O-deficient, N-doped monoclinic HfO2 (P21/c), 3.12% of anion sites holding N and 1.56% of O sites empty for charge neutrality, clamped to the polar phase's (001) plane at 0% biaxial strain, in its own lowest orientation, Hf32O61N2 cell
functional: r2SCAN+rVV10
remark: not checked against measurements
pseudocubic lattice parameter, shortest axis: 5.020 Å
bpc (apc ≤ bpc ≤ cpc): 5.227 Å
longest cell edge in the pseudocubic setting: 5.264 Å

antipolar orthorhombic (Pbca) ZrO2 with Ce on 6.25% of the cation sites, clamped to the polar phase's (111) plane at +1% biaxial strain, in its own lowest orientation, one quasi-random Zr30Ce2O64 cell
functional: DFT (LDA)
remark: not checked against measurements
pseudocubic lattice parameter, shortest axis: 5.050 Å
bpc (apc ≤ bpc ≤ cpc): 5.073 Å
longest cell edge in the pseudocubic setting: 5.244 Å

polar orthorhombic (Pca21) Hf0.5Zr0.5O2 with Ba on 6.25% of the cation sites and compensating vacancies on 3.12% of the O sites, clamped to the polar phase's (001) plane at +2% biaxial strain, in its own lowest orientation, one quasi-random Hf15Zr15Ba2O62 cell
functional: DFT (r2SCAN)
remark: not checked against measurements
pseudocubic lattice parameter, shortest axis: 5.014 Å
bpc (apc ≤ bpc ≤ cpc): 5.152 Å
longest cell edge in the pseudocubic setting: 5.419 Å

monoclinic HfO2, space group P21/c, doped with barium (6.25% of cation sites) and containing 3.12% compensating oxygen vacancies, clamped to the polar phase's (111) plane at 0% biaxial strain, in its own lowest orientation, one quasi-random Hf30Ba2O62 cell
functional: DFT (LDA)
remark: not checked against measurements; the monoclinic phase is strongly distorted
pseudocubic lattice parameter, shortest axis: 5.040 Å
bpc (apc ≤ bpc ≤ cpc): 5.126 Å
longest cell edge in the pseudocubic setting: 5.317 Å

Hf0.5Zr0.5O2:Ce (Pca2₁, Ce on 12.5% of cation sites), clamped to the polar phase's (111) plane at +2% biaxial strain, in its own lowest orientation, one quasi-random Hf14Zr14Ce4O64 cell
functional: r2SCAN+rVV10
remark: not checked against measurements
pseudocubic lattice parameter, shortest axis: 5.139 Å
bpc (apc ≤ bpc ≤ cpc): 5.159 Å
longest cell edge in the pseudocubic setting: 5.332 Å

P42/nmc tetragonal ZrO2:(La,Cl), La on 6.25% of cation sites, Cl on 3.12% of anion sites, stress-free, one quasi-random Zr30La2O62Cl2 cell
functional: DFT (r2SCAN)
remark: not checked against measurements; the tetragonal cell is distorted, and is tetragonal only on average
pseudocubic lattice parameter, shortest axis: 5.170 Å
bpc (apc ≤ bpc ≤ cpc): 5.217 Å
longest cell edge in the pseudocubic setting: 5.291 Å

HfO2:La,P (6.25 and 6.25 cat%, respectively) in the monoclinic P21/c phase, stress-free, one quasi-random Hf28La2P2O64 cell
functional: hybrid DFT (HSE06)
remark: not checked against measurements
pseudocubic lattice parameter, shortest axis: 5.172 Å
bpc (apc ≤ bpc ≤ cpc): 5.222 Å
longest cell edge in the pseudocubic setting: 5.382 Å

antipolar orthorhombic (Pbca) Hf0.5Zr0.5O2 doped with 6.25 cat.% Mg, charge-compensated by oxygen vacancies on 3.12% of the O sites, clamped to the polar phase's (111) plane at -2% biaxial strain, in its own lowest orientation, one quasi-random Hf15Zr15Mg2O62 cell
functional: r2SCAN+rVV10
remark: not checked against measurements
pseudocubic lattice parameter, shortest axis: 4.973 Å
bpc (apc ≤ bpc ≤ cpc): 5.053 Å
longest cell edge in the pseudocubic setting: 5.180 Å

P21/c HfO2 co-doped with 3.12% La on the cation sublattice and 1.56% H on the anion sublattice, stress-free, one quasi-random Hf31LaO63H cell
functional: DFT (LDA)
remark: not checked against measurements
pseudocubic lattice parameter, shortest axis: 5.067 Å
bpc (apc ≤ bpc ≤ cpc): 5.154 Å
longest cell edge in the pseudocubic setting: 5.222 Å

monoclinic (P21/c) HfO2 with Sr on 6.25% of the cation sites and Nb on 12.5% of the cation sites, stress-free, one quasi-random Hf26Nb4Sr2O64 cell
functional: r2SCAN+rVV10
remark: not checked against measurements
pseudocubic lattice parameter, shortest axis: 5.112 Å
bpc (apc ≤ bpc ≤ cpc): 5.202 Å
longest cell edge in the pseudocubic setting: 5.259 Å

antipolar orthorhombic (Pbca) Hf0.5Zr0.5O2 doped with 6.25 cat.% Er, charge-compensated by oxygen vacancies on 1.56% of the O sites, clamped to the polar phase's (111) plane at +2% biaxial strain, in its own lowest orientation, one quasi-random Hf15Zr15Er2O63 cell
functional: DFT (LDA)
remark: not checked against measurements
pseudocubic lattice parameter, shortest axis: 5.033 Å
bpc (apc ≤ bpc ≤ cpc): 5.081 Å
longest cell edge in the pseudocubic setting: 5.237 Å

antipolar orthorhombic (Pbca) ZrO2 doped with 6.25 cat.% La, charge-compensated by oxygen vacancies on 1.56% of the O sites, clamped to the polar phase's (001) plane at +1% biaxial strain, in its own lowest orientation, one quasi-random Zr30La2O63 cell
functional: DFT (r2SCAN)
remark: not checked against measurements
pseudocubic lattice parameter, shortest axis: 5.041 Å
bpc (apc ≤ bpc ≤ cpc): 5.150 Å
longest cell edge in the pseudocubic setting: 5.370 Å

monoclinic Hf0.5Zr0.5O2, space group P21/c, doped with praseodymium (6.25% of cation sites) and containing 1.56% compensating oxygen vacancies, stress-free, one quasi-random Hf15Zr15Pr2O63 cell
functional: DFT (LDA)
remark: not checked against measurements
pseudocubic lattice parameter, shortest axis: 5.102 Å
bpc (apc ≤ bpc ≤ cpc): 5.188 Å
longest cell edge in the pseudocubic setting: 5.254 Å

HfO2:Ca,Ta (6.25 and 12.5 cat%, respectively) in the monoclinic P21/c phase, stress-free, one quasi-random Hf26Ta4Ca2O64 cell
functional: hybrid DFT (HSE06)
remark: not checked against measurements
pseudocubic lattice parameter, shortest axis: 5.129 Å
bpc (apc ≤ bpc ≤ cpc): 5.175 Å
longest cell edge in the pseudocubic setting: 5.298 Å

vacancy-compensated Be-doped Pca2₁ Hf0.5Zr0.5O2, Be on 3.12% of cation sites and vacancies on 1.56% of O sites, clamped to the polar phase's (001) plane at +2% biaxial strain, in its own lowest orientation, one quasi-random Zr16Hf15BeO63 cell
functional: DFT-PBEsol
remark: not checked against measurements
pseudocubic lattice parameter, shortest axis: 4.977 Å
bpc (apc ≤ bpc ≤ cpc): 5.133 Å
longest cell edge in the pseudocubic setting: 5.342 Å

vacancy-compensated Lu-doped Pca2₁ HfO2, Lu on 6.25% of cation sites and vacancies on 1.56% of O sites, clamped to the polar phase's (111) plane at -2% biaxial strain, in its own lowest orientation, one quasi-random Hf30Lu2O63 cell
functional: DFT-PBEsol
remark: not checked against measurements
pseudocubic lattice parameter, shortest axis: 5.003 Å
bpc (apc ≤ bpc ≤ cpc): 5.035 Å
longest cell edge in the pseudocubic setting: 5.187 Å

aluminum-doped antipolar orthorhombic Pbca ZrO2 with 12.5% of cation sites taken by Al, 3.12% of O sites vacant for charge compensation and dopants filling consecutive adjacent cation planes normal to the polar-phase c axis, stress-free, Zr28Al4O62 cell
functional: DFT (LDA)
remark: not checked against measurements
pseudocubic lattice parameter, shortest axis: 4.955 Å
bpc (apc ≤ bpc ≤ cpc): 4.983 Å
longest cell edge in the pseudocubic setting: 5.157 Å

antipolar orthorhombic (Pbca) Hf0.5Zr0.5O2 doped with 6.25 cat.% Lu, charge-compensated by oxygen vacancies on 1.56% of the O sites, clamped to the polar phase's (001) plane at +2% biaxial strain, in its own lowest orientation, one quasi-random Hf15Zr15Lu2O63 cell
functional: DFT (LDA)
remark: not checked against measurements
pseudocubic lattice parameter, shortest axis: 4.902 Å
bpc (apc ≤ bpc ≤ cpc): 5.107 Å
longest cell edge in the pseudocubic setting: 5.305 Å

12.5 cat.% La-doped tetragonal (P42/nmc) HfO2 with charge-compensating vacancies on 3.12% of the oxygen sites and the dopants filling consecutive cation planes perpendicular to the c axis of the polar phase, stress-free, Hf28La4O62 cell
functional: r2SCAN+rVV10
remark: not checked against measurements; the tetragonal cell is distorted, and is tetragonal only on average
pseudocubic lattice parameter, shortest axis: 5.117 Å
bpc (apc ≤ bpc ≤ cpc): 5.174 Å
longest cell edge in the pseudocubic setting: 5.175 Å

antipolar orthorhombic (Pbca) Hf0.5Zr0.5O2 doped with 3.12 cat.% Mg, charge-compensated by oxygen vacancies on 1.56% of the O sites, clamped to the polar phase's (001) plane at +3% biaxial strain, in its own lowest orientation, one quasi-random Zr16Hf15MgO63 cell
functional: DFT (LDA)
remark: not checked against measurements
pseudocubic lattice parameter, shortest axis: 4.847 Å
bpc (apc ≤ bpc ≤ cpc): 5.145 Å
longest cell edge in the pseudocubic setting: 5.343 Å

monoclinic ZrO2, space group P21/c, doped with holmium (6.25% of cation sites) and containing 1.56% compensating oxygen vacancies, stress-free, one quasi-random Zr30Ho2O63 cell
functional: DFT (r2SCAN)
remark: not checked against measurements
pseudocubic lattice parameter, shortest axis: 5.187 Å
bpc (apc ≤ bpc ≤ cpc): 5.228 Å
longest cell edge in the pseudocubic setting: 5.354 Å

antipolar o-ZrO2 (Pbca) doped with 6.25 cat.% Sc and with H on 3.12% of the anion sites, stress-free, one quasi-random Zr30Sc2O62H2 cell
functional: DFT-PBEsol
remark: not checked against measurements
pseudocubic lattice parameter, shortest axis: 5.018 Å
bpc (apc ≤ bpc ≤ cpc): 5.073 Å
longest cell edge in the pseudocubic setting: 5.238 Å

tetragonal (P42/nmc) ZrO2 doped with 6.25 at.% Sn (cation basis), clamped to the polar phase's (111) plane at 0% biaxial strain, in its own lowest orientation, one quasi-random Zr30Sn2O64 cell
functional: DFT (r2SCAN)
remark: not checked against measurements
pseudocubic lattice parameter, shortest axis: 5.091 Å
bpc (apc ≤ bpc ≤ cpc): 5.094 Å
longest cell edge in the pseudocubic setting: 5.253 Å

ZrO2:Ga,V (3.12 and 3.12 cat%, respectively) in the monoclinic P21/c phase, stress-free, one quasi-random Zr30GaVO64 cell
functional: r2SCAN+rVV10
remark: not checked against measurements
pseudocubic lattice parameter, shortest axis: 5.126 Å
bpc (apc ≤ bpc ≤ cpc): 5.174 Å
longest cell edge in the pseudocubic setting: 5.333 Å